| formula | functional | remark | index of refraction at 1550 nm |
|---|---|---|---|
| amorphous As9Ge16P7Se68 | r²SCAN with HSE06's shift | a learned potential made the glass | 2.594 |
| amorphous S45Sb40Te15 | r²SCAN with HSE06's shift | a learned potential made the glass | 3.377 |